Calculated properties

polar orthorhombic HfO2 (space group Pca21), Mg-vacancy pair (Mg_Hf–V_O), charge +1, spin 1/2, on the O site with 3 Hf at a mean 2.10 Å, about C1 symmetry, nucleus: Hf with 7 O at 2.09 to 2.21 Å, 2.14 Å from the atom with the most spin / HSE06 hybrid DFT (remark: this charge is never the stable one; the electron may be partly the host's own; the isotropic part lacks core polarization) / ¹⁷⁷Hf isotropic hyperfine parameter a_iso: -20.9 MHz / ¹⁷⁷Hf dipolar HFC A_dip (A∥ = A_iso + 2A_dip): -0.82 MHz